We ran EAM (force field) on MoSi2-type Ti2Pd (-2.25% [100] uniaxial strain) and found that its E_strain is 0.447 meV per atom and its σ_uniaxial (tensile > 0) is -0.378 GPa.
When lanthanum sulfide (La2S3) (#164) is calculated with HSE, the calculated lowest direct bandgap is 3.185 eV. As measured, La2S3 (γ, Th3P4-defect structure, I-43d) has an optical gap of 2.8 eV.
When MgCdZnSe3 (#1) is calculated with MACE-MPA-0 (machine-learned potential), the enthalpy of formation is -0.86 eV/atom.
When BaAuInGe2 (#107) is calculated with MACE-MPA-0 (machine-learned potential), the volume is 25.5 A^3/atom.
When HfPt8 (#139) is calculated with r²SCAN (remark: without LO-TO splitting), the highest-frequency Γ mode without LO–TO splitting is 169 cm^-1.
We ran GGA-PBEsol on KLaTi2O6 (#12) and found that its calculated lowest direct bandgap is 3.507 eV.
When Ca3GaN (Pm-3m) is calculated with r²SCAN (remark: doubtful: two programs disagree under PBEsol), the electrical resistivity at 300 K is 36.8 uOhm cm.
When zinc oxide (ZnO) ((11-20)-plane biaxial strain: +0.8%) is calculated with MVS, the calculated lowest direct bandgap is 1.428 eV. As measured, unstrained ZnO (P63mc) has a band gap of 3.2 eV (300 K).
We ran GGA-PBEsol on Zr4MgSn (#97) and found that its electrical resistivity at 300 K is 97.3 uOhm cm.
We ran DFT-LDA on PtNi2Al (#119) and found that its magnetic moment per atom is 0.00 Bohr magnetons per atom.
We ran GGA-PBEsol on BeZn3S2Se2 (#160) and found that its direction-averaged hole mass m_h (harmonic mean) is 0.362 m₀, its G_H is 35.60 GPa, its Hill-averaged Young's modulus is 92.16 GPa, its elastic modulus C11 is 128.0 GPa and its elastic modulus C12 is 49.69 GPa.
When AsAlNP (#17) is calculated with r2SCAN+rVV10, the near-Fermi-level density of states (DOS, window half-width ≈ 0.2 eV) is 0.089 states/eV per atom.
We ran HSE on Li4CuNBrCl (#44) and found that its calculated E_gap is 2.42 eV.
We ran GGA-PBEsol on PtNi4 (#87) (-1.5% [110] uniaxial strain) (remark: without LO-TO splitting) and found that its highest-frequency Γ mode without LO–TO splitting is 269 cm^-1.
When BaSbAs (#156) is calculated with HSE (remark: doubtful), the mean Fermi speed is 6.016 10⁵ m/s.
When Zr3Ag (#223) is calculated with GGA-PBEsol, the near-Fermi-level density of states (DOS, window half-width ≈ 0.2 eV) is 1.307 states/eV per atom.
When AlB4As5 (R3m) is calculated with LAK, the calculated lowest direct bandgap is 1.414 eV.
We ran r²SCAN on TiNbWRu (#47) and found that its electrical resistivity at 300 K is 9.7 uOhm cm.
When BiRhI6 (#5) (-2.25% axial strain along [100] at fixed cross-section) is calculated with SevenNet-l3i5+D3(BJ) (machine-learned potential), the lowest optical-branch frequency at the BZ center (negative for an imaginary mode) is 30.27 cm^-1.
We ran PET-OMAD-S+D3(BJ) (machine-learned potential) on ordered LiInSe1.5Te0.5 (#5) and found that its enthalpy of formation is -0.73 eV/atom.
When Au3Al (#123) is calculated with optPBE-vdW, the enthalpy of formation is -0.17 eV/atom.
We ran optPBE-vdW on CaIr2SiGe (#107) and found that its volume is 17.8 A^3/atom.
When NaRbK2OI2 (I4mm) is calculated with DFT-LDA, the lowest optical-branch frequency at the BZ center (negative for an imaginary mode) is 26.74 cm^-1.
When In3GaNAs3 (#156) is calculated with DFT-LDA, the enthalpy of formation is -0.07 eV/atom.